DFT results

Crystal & System & Theory & Remark & Br binding energy at fixed charge state q = 0 (free-atom reference, positive = bound) [eV] & Br binding energy E$_b$ (free-atom reference, E$_F$ at the Si$_{0.75}$Ge$_{0.25}$ VBM, positive = bound) [eV] & Br binding energy E$_b$ (free-atom reference, positive if bound, E$_F$ at Si$_{0.75}$Ge$_{0.25}$ midgap) [eV] & BE w.r.t. free Br atom (positive = bound, E$_F$ at Si$_{0.75}$Ge$_{0.25}$ CB edge) [eV] \\
\hline
Si dangling bond (backed by three O) with added Br near the interface of SiO2 on Si0.75Ge0.25(110) strained to Si & 4.3 Å from interface 2 on the amorphous SiO$_2$ side & HSE06 & one site in one model; the site was built around H, so may be tight; a lower structure may be missing; not checked against measurements & 3.76 & 3.19 & 3.64 & 3.76 \\